Relaxed structures from a DFT study of interstitial O near the interface of SiO2 on Si(111)

They can include metastable forms and reference structures, such as a clean host or a free molecule. Learned potentials proposed many of the starting structures, and made any amorphous part.

A periodic cell (H12O171Si364), relaxed in HSE06:
547
Lattice="11.5491 13.3358 0 -11.5491 13.3358 0 -0.2515 0.7446 30.4363" pbc="T T T"
Si 0.015 19.829 0.534
Si -2.021 3.632 0.558
Si -2.032 16.862 0.562
Si -0.101 0.339 0.719
Si 0.016 6.904 0.732
Si 3.751 6.928 0.742
Si -1.979 10.245 0.676
Si -5.975 10.314 0.687
Si 1.852 10.265 0.734
Si 5.63 10.312 0.695
Si -3.969 13.504 0.658
Si -0.108 13.583 0.705
Si 7.573 13.607 0.669
Si 3.713 20.273 0.722
O -0.011 21.426 0.705
Si -1.995 23.74 0.694
Si 1.959 3.484 0.77
Si 3.797 13.674 0.794
Si -7.741 13.8 0.816
Si 1.989 16.694 0.753
Si -5.855 16.963 0.841
Si 5.647 16.96 0.838
Si -3.896 20.165 0.834
Si 1.893 23.789 0.777
Si -3.951 6.859 0.86
Si 7.628 9.162 1.332
Si -3.978 9.17 1.361
Si -3.925 15.751 1.409
Si -0.084 15.802 1.446
Si 7.623 15.849 1.415
Si -0.093 2.552 1.459
Si 1.889 5.74 1.503
Si -1.952 5.813 1.482
Si -0.064 9.136 1.491
Si 3.762 9.149 1.519
Si -7.837 9.163 1.522
Si -5.9 12.504 1.512
Si -2.019 12.457 1.473
Si 1.854 12.501 1.454
Si 5.692 12.498 1.521
Si 9.51 12.59 1.487
Si -9.668 12.653 1.499
Si 1.935 18.944 1.466
Si -1.971 19.017 1.495
Si -5.87 19.179 1.586
Si 5.63 19.18 1.587
Si -0.057 22.809 1.569
Si 3.849 15.776 1.768
Si -7.709 15.897 1.781
Si 7.623 9.16 3.739
Si -0.083 2.51 3.834
Si -1.972 5.805 3.839
Si -0.077 9.14 3.842
Si -3.942 9.16 3.76
Si -2.009 12.474 3.829
Si 1.847 12.489 3.823
Si 9.54 12.504 3.84
Si -3.905 15.802 3.796
Si -0.079 15.814 3.822
Si 7.636 15.82 3.8
Si -1.957 19.121 3.842
Si 1.858 19.1 3.829
Si 1.867 5.783 3.863
Si 3.777 9.149 3.865
Si -7.783 9.159 3.866
Si -9.698 12.534 3.855
Si -5.865 12.496 3.865
Si 5.69 12.496 3.87
Si -5.859 19.166 3.916
Si 5.669 19.165 3.917
Si -0.07 22.514 3.884
Si -7.754 15.84 4.066
Si 3.788 15.816 4.054
Si -3.918 4.709 4.604
Si -2.019 8.044 4.595
Si 1.85 8.022 4.617
Si -5.846 8.065 4.636
Si 5.721 8.066 4.631
Si -7.792 11.389 4.645
Si -3.934 11.363 4.608
Si -0.077 11.371 4.61
Si 3.763 11.378 4.639
Si 7.624 11.364 4.602
Si -1.995 14.696 4.615
Si 9.55 14.723 4.625
Si -3.907 18.032 4.603
Si 1.849 21.347 4.604
Si -2.011 21.375 4.583
Si -0.075 24.746 4.635
Si -0.065 4.708 4.659
Si 3.782 4.737 4.737
Si -9.724 14.73 4.689
Si -5.807 14.702 4.681
Si 1.825 14.69 4.668
Si 5.743 14.702 4.684
Si -0.057 18.016 4.65
Si 3.767 18.057 4.722
Si -3.915 4.715 6.962
Si -0.067 4.712 7.005
Si -2.009 8.043 6.967
Si 1.853 8.033 6.97
Si -5.843 8.058 6.991
Si 5.716 8.059 6.987
Si -7.783 11.381 7.002
Si -3.923 11.364 6.97
Si -0.08 11.372 6.968
Si 3.769 11.377 6.997
Si 7.632 11.363 6.965
Si -9.717 14.714 7.038
Si -5.824 14.698 7.023
Si -1.998 14.702 6.976
Si 1.831 14.693 7.022
Si 5.728 14.698 7.024
Si 9.55 14.716 6.984
Si -3.912 18.042 6.961
Si -0.063 18.034 6.997
Si 3.775 18.049 7.048
Si -2.005 21.373 6.957
Si 1.851 21.359 6.959
Si -0.08 24.727 6.986
Si 3.782 4.725 7.061
Si 1.835 23.585 7.747
Si -0.093 0.263 7.803
Si -2 3.605 7.76
Si 1.849 3.605 7.802
Si -3.926 6.934 7.772
Si -0.074 6.941 7.762
Si 3.786 6.954 7.78
Si -5.849 10.276 7.778
Si -1.998 10.262 7.766
Si 1.837 10.254 7.753
Si 5.706 10.276 7.774
Si -7.772 13.604 7.793
Si -3.907 13.577 7.777
Si -0.093 13.581 7.791
Si 3.78 13.599 7.789
Si 7.645 13.577 7.775
Si -5.824 16.933 7.768
Si -1.997 16.928 7.752
Si 1.849 16.922 7.793
Si 5.723 16.934 7.763
Si -3.921 20.264 7.769
Si -0.073 20.267 7.753
Si 3.78 20.279 7.777
Si -1.994 23.595 7.763
Si -1.998 3.607 10.106
Si 1.852 3.602 10.144
Si -3.926 6.937 10.137
Si -0.061 6.941 10.12
Si 3.785 6.939 10.124
Si 1.831 10.246 10.106
Si -5.845 10.273 10.133
Si -1.994 10.267 10.132
Si 5.707 10.273 10.13
Si -3.917 13.578 10.126
Si -0.098 13.581 10.147
Si 7.634 13.578 10.124
Si -5.817 16.933 10.11
Si -1.997 16.936 10.1
Si 1.852 16.929 10.137
Si 5.731 16.934 10.105
Si -3.923 20.269 10.135
Si -0.061 20.27 10.113
Si 3.781 20.269 10.121
Si -1.993 23.601 10.129
Si 1.829 23.579 10.101
Si -7.772 13.603 10.157
Si 3.778 13.601 10.154
Si 11.451 13.589 10.155
Si -0.088 2.49 10.892
Si -1.983 5.834 10.886
Si 1.866 5.825 10.915
Si -0.086 9.146 10.947
Si -7.783 9.158 10.876
Si -3.915 9.166 10.917
Si 3.769 9.162 10.879
Si -9.71 12.46 10.883
Si -5.841 12.487 10.938
Si 1.84 12.461 10.886
Si 5.71 12.486 10.934
Si -3.9 15.801 10.888
Si -0.088 15.818 10.887
Si 7.648 15.803 10.883
Si -7.746 15.854 10.893
Si 3.803 15.851 10.889
Si -5.853 19.145 10.91
Si 5.694 19.144 10.909
Si -1.982 19.162 10.883
Si 1.864 19.154 10.91
Si -3.913 22.5 10.915
Si -0.086 22.477 10.942
Si -2.02 12.478 10.964
Si 9.53 12.477 10.962
Si -0.082 2.49 13.23
Si -1.965 5.838 13.23
Si 3.763 9.157 13.217
Si -9.72 12.443 13.227
Si 1.83 12.445 13.229
Si -3.886 15.797 13.234
Si -0.082 15.821 13.227
Si 7.662 15.798 13.229
Si -7.731 15.88 13.237
Si 3.818 15.878 13.233
Si -1.965 19.166 13.229
Si 3.76 22.491 13.214
Si 1.879 5.821 13.273
Si -0.099 9.136 13.323
Si -3.91 9.169 13.277
Si -5.845 12.489 13.301
Si -2.046 12.487 13.335
Si 5.707 12.488 13.297
Si 9.504 12.486 13.334
Si -5.86 19.133 13.268
Si 5.688 19.132 13.266
Si 1.877 19.153 13.27
Si -3.91 22.503 13.274
Si -0.1 22.468 13.318
Si -9.662 14.708 13.833
Si 1.888 14.708 13.835
Si -3.882 4.697 13.924
Si -5.854 8.046 13.939
Si 5.696 8.046 13.943
Si -3.883 18.032 13.929
Si -0.052 4.708 14.019
Si 1.868 8.039 14.05
Si -7.782 11.359 14.023
Si 3.769 11.361 14.022
Si -5.83 14.741 14.025
Si 5.719 14.74 14.017
Si -0.051 18.038 14.021
Si 1.867 21.372 14.047
Si -2.035 8.018 14.132
Si -0.118 11.374 14.069
Si -1.975 14.723 14.115
Si 9.573 14.724 14.11
Si -2.036 21.348 14.125
Si -0.118 24.706 14.066
Si -3.96 11.357 14.183
Si 7.591 11.355 14.183
Si -7.777 18.067 14.182
Si 3.771 18.065 14.178
Si -9.621 14.683 16.114
Si 1.929 14.684 16.116
Si -3.857 17.996 16.241
Si 7.695 17.997 16.235
Si -5.859 8.044 16.253
Si 5.692 8.044 16.257
Si -0.018 4.717 16.364
Si 1.88 8.04 16.402
Si -7.814 11.346 16.368
Si 3.738 11.347 16.366
Si -0.178 11.366 16.426
Si -5.833 14.75 16.368
Si 5.716 14.75 16.358
Si -0.016 18.047 16.368
Si 1.878 21.376 16.399
Si -0.178 24.698 16.422
Si -2.071 7.954 16.527
Si -1.944 14.745 16.506
Si 9.602 14.747 16.5
Si -2.074 21.282 16.517
Si -4.006 11.334 16.601
Si 7.546 11.332 16.601
Si -7.777 18.075 16.626
Si 3.773 18.072 16.622
Si -7.752 13.587 17.023
Si 3.8 13.588 17.021
Si 1.817 3.454 17.141
Si -4.096 6.794 17.139
Si 1.767 10.279 17.088
Si -11.481 13.626 17.051
Si 0.073 13.627 17.06
Si 1.822 16.786 17.149
Si 5.806 16.982 17.143
Si -4.099 20.127 17.148
Si 1.764 23.613 17.094
Si -1.93 3.684 17.227
Si -0.037 6.931 17.166
Si -3.937 13.643 17.171
Si 7.61 13.644 17.163
Si -5.748 16.983 17.154
Si -1.931 17.017 17.229
Si -0.04 20.264 17.16
Si 3.855 7.059 17.304
Si -5.993 10.156 17.267
Si -2.064 10.174 17.31
Si 5.558 10.158 17.268
Si 3.853 20.391 17.297
Si -2.062 23.498 17.301
H -7.811 13.623 18.502
H 3.745 13.629 18.5
O -11.006 13.799 18.628
O 0.554 13.796 18.637
O 1.525 2.999 18.717
O -4.632 6.472 18.689
O 1.658 10.31 18.719
O 1.544 16.325 18.727
O 6.155 17.216 18.747
O -4.636 19.809 18.699
O 1.647 23.646 18.726
O -4.117 13.852 18.796
O 7.422 13.859 18.787
O -5.407 17.222 18.759
O -1.813 3.92 18.864
O 4.142 7.454 18.905
O -6.301 9.849 18.879
O 5.25 9.855 18.881
O -1.818 17.253 18.866
O 4.136 20.785 18.898
O -2.007 23.273 18.946
O -2.018 9.978 18.958
Si 0.181 6.829 19.495
Si -10.356 14.974 19.533
Si 1.211 14.965 19.546
Si 0.178 20.16 19.488
Si -4.983 18.518 19.645
Si 6.573 18.514 19.63
Si -7.005 8.728 19.845
H 1.223 19.176 19.849
H 1.228 5.852 19.868
Si 4.547 8.736 19.851
O -1.275 6.275 20.039
O -1.279 19.61 20.036
O 0.615 8.292 20.101
Si 1.624 9.569 20.142
O -3.572 11.69 20.138
O 7.983 11.668 20.069
Si 8.026 13.273 20.147
O 0.616 21.618 20.102
Si 1.621 22.899 20.148
Si -2.017 4.83 20.2
Si -3.52 13.297 20.172
Si -2.02 18.165 20.2
O 9.534 13.794 20.335
O -9.017 14.435 20.256
O 2.548 14.42 20.271
O -3.609 4.923 20.446
Si -2.647 10.392 20.388
O -2.009 13.811 20.353
Si -2.644 23.714 20.365
O 3.151 9.202 20.517
O -3.611 18.257 20.453
O 3.15 22.533 20.515
O 5.324 18.714 20.65
O 0.119 1.914 20.701
O 0.141 15.242 20.717
O -6.23 18.717 20.671
O -6.009 8.484 21.12
O 5.54 8.505 21.133
O -3.557 9.243 21.057
O -3.555 22.58 21.058
O 1.123 10.658 21.212
O 1.12 23.976 21.231
O -1.485 10.713 21.439
O -4.352 13.849 21.405
O 7.194 13.773 21.398
Si -0.901 14.238 21.437
Si 10.637 14.234 21.419
O -1.491 24.065 21.415
O -1.415 4.16 21.52
O -6.797 14.726 21.539
O -1.408 17.495 21.515
O 4.764 14.675 21.575
Si -8.393 14.802 21.689
Si 3.168 14.773 21.711
O -0.153 12.903 21.937
O -0.146 26.243 21.915
Si -4.835 9.144 22.046
Si -0.108 11.293 22.018
Si -0.117 24.634 22.011
Si 6.722 9.157 22.054
O -8.844 16.297 22.125
O 2.724 16.269 22.149
Si -6.36 18.842 22.28
Si 5.195 18.84 22.256
Si -5.539 14.21 22.393
Si 6.048 14.193 22.409
O 1.376 20.057 22.532
O 1.391 6.834 22.588
O -5.25 10.601 22.608
O 6.326 10.618 22.628
O 10.015 15.114 22.634
O -4.912 6.084 22.674
O -1.51 15.125 22.654
O -4.911 19.414 22.684
O 3.939 19.763 22.724
O 3.94 6.437 22.76
O -8.915 13.778 22.837
Si -1.124 3.341 22.864
O 2.635 13.752 22.856
Si -1.107 16.693 22.868
H 0.571 20.426 22.894
H 0.617 7.255 22.963
O 5.125 17.43 23.039
O -6.437 17.431 23.064
O 0.415 3.426 23.248
O 0.432 16.797 23.247
O -5.985 12.949 23.262
O -4.444 8.386 23.443
O 5.647 12.978 23.361
O -5.001 15.314 23.422
O 6.626 15.352 23.353
O -4.434 21.722 23.444
Si 1.979 3.388 23.515
O 0.038 10.842 23.546
Si 1.994 16.713 23.531
O -0.009 24.205 23.549
Si 2.549 6.344 23.61
Si 2.551 19.648 23.57
Si 6.076 11.544 23.924
Si -5.523 11.55 23.878
Si -4.529 6.877 24.011
Si -4.532 20.215 24.017
O -1.87 4.002 24.118
O 2.436 4.809 24.061
Si 5.994 16.607 24.118
O -1.861 17.363 24.112
O 2.482 18.126 24.079
Si -5.582 16.609 24.156
Si -9.287 14.042 24.398
Si 2.258 14.022 24.415
O -3.132 6.315 24.636
O -9.204 15.631 24.647
O -10.803 13.601 24.676
O 0.744 13.574 24.685
O 2.323 15.612 24.664
O -3.151 19.646 24.671
O -6.745 11.044 24.796
O 4.83 11.042 24.813
O -4.333 17.375 24.795
O 7.21 17.394 24.798
O -4.237 11.744 24.856
O 7.369 11.679 24.903
H -1.7 13.079 24.889
H 9.853 13.111 24.937
O 2.355 20.508 24.934
O 2.288 24.213 24.936
O 2.356 7.142 25.017
Si 0.723 10.569 24.968
O 2.306 10.853 24.988
O -5.778 19.956 25.041
Si 0.706 23.928 24.956
Si -2.914 4.749 25.063
Si -2.917 18.074 25.071
O 5.795 19.945 25.057
O 0.563 9.006 25.283
O -8.248 13.245 25.34
O 5.012 16.174 25.323
O 0.552 22.37 25.28
O 3.302 13.232 25.358
O -6.55 16.241 25.392
Si -8.017 11.66 25.573
Si 3.557 11.653 25.596
Si -0.448 13.039 25.64
Si -0.426 26.406 25.658
O -0.004 11.524 26.047
Si 1.427 21.244 26.029
Si 1.441 7.923 26.094
O 0.016 24.887 26.057
Si 7.59 11.87 26.501
Si -4.047 11.959 26.453
O -2.469 4.627 26.613
O -2.47 17.91 26.615
Si 5.711 19.573 26.637
Si -5.871 19.652 26.631
O -4.098 13.521 26.847
O 0.274 20.386 26.795
O -2.641 11.296 26.91
O 7.584 13.431 26.917
Si 5.094 16.541 26.894
O -2.569 24.494 26.939
O 0.309 7.117 26.953
O -0.591 13.937 26.961
O 11.01 13.969 26.981
Si -6.445 16.644 26.952
O 5.771 18.009 27.019
O -5.732 18.1 27.047
O 4.279 6.796 27.243
O -4.536 6.984 27.186
O 2.413 8.587 27.208
O -7.811 11.446 27.166
O 3.794 11.455 27.187
O -4.65 20.528 27.17
O 2.398 21.844 27.179
O 6.393 11.15 27.281
O -5.215 11.216 27.251
O 4.336 20.1 27.264
O 5.953 15.404 27.637
O 3.653 16.573 27.593
O -7.889 16.715 27.642
O -5.601 15.521 27.73
O -0.607 3.161 27.808
O -0.95 9.356 27.788
O -3.022 15.666 27.828
O 8.511 15.704 27.782
O -0.597 16.454 27.812
Si -2.132 3.686 27.888
O 1.578 15.05 27.936
O -9.952 15.157 27.939
Si -2.119 16.987 27.898
O -2.187 20.333 27.882
O -0.874 22.564 27.94
Si 3.702 8.068 28.034
O -6.725 9.205 27.981
Si -6.567 10.806 27.988
Si 5.024 10.806 28.019
Si 7.331 14.643 27.953
Si -4.26 14.671 27.968
Si -0.693 20.93 27.98
Si 3.711 21.381 28
Si 0.002 1.682 28.062
O -2.101 7.034 28.106
Si -0.666 7.774 28.076
O 4.831 9.21 28.068
Si -2.268 10.255 28.087
Si -0.021 14.959 28.055
O -3.507 9.217 28.231
Si -2.166 23.533 28.183
Si -3.599 7.608 28.302
Si -3.616 20.956 28.291
O -3.434 22.551 28.427
Si 2.712 15.9 28.703
Si -8.84 16.016 28.728
O -2.351 4.395 29.334
O -2.333 17.708 29.339
O -0.078 20.361 29.359
O -0.416 1.112 29.513
O -0.008 7.611 29.535
O 3.346 7.646 29.539
O -2.105 11.069 29.467
O -6.499 11.303 29.513
O 5.097 11.344 29.529
O -4.283 14.05 29.456
O 7.298 14.112 29.474
O -0.45 14.385 29.5
O 3.35 21.015 29.519
O -1.99 24.453 29.493
O 1.992 3.846 29.615
O 3.536 14.848 29.629
O -8.019 14.957 29.648
O 2.018 17.077 29.592
O -4.281 7.227 29.697
H 1.614 10.979 29.678
O -4.222 20.457 29.685
H 1.579 24.462 29.725
H -6.281 17.712 29.8
H 5.244 17.703 29.793
